First-principles data

HSE06@PBE run on IF3 (iodine trifluoride) [Cmc21, #36] finished: calculated smallest direct gap = 3.327 eV
LAK run on BaSr2Ti3O9 [P4/mmm, #123], under uniaxial strain of +3% in the [110] direction finished: calculated smallest direct gap = 2.576 eV